Within B3LYP-D4/C-PCM with no outer waters, [NbOF2(OH)(H2O)2] in aqueous solution (distorted octahedral structure, 2S + 1 = 1) is found to have a niobium–fluorine bond length of 1.941 Å, a niobium–oxo bond distance of 1.728 Å, a Nb–O(hydroxide) bond distance of 1.921 Å, a shortest Nb–OH2 bond length of 2.271 Å and a longest Nb–O(aqua) distance of 2.425 Å.